r2SCAN+rVV10 predicts that WTaCsN$_4$ [P6$_3$] has a shear elastic modulus of 29 GPa and an elastic modulus (E) of 71 GPa.